1. ZnBeSi2N4 in Pc: r²SCAN computed V(dE_g/dV) -8.65 eV, bandgap shift per unit pressure 39.2 meV per GPa, computed change in the minimum direct gap per unit volumetric strain -7.24 eV
2. double perovskite Ba2ScNbO6 in Fm-3m: r²SCAN computed V(dE_g/dV) -2.24 eV, bandgap shift per unit pressure 14.0 meV per GPa, computed change in the minimum direct gap per unit volumetric strain -2.24 eV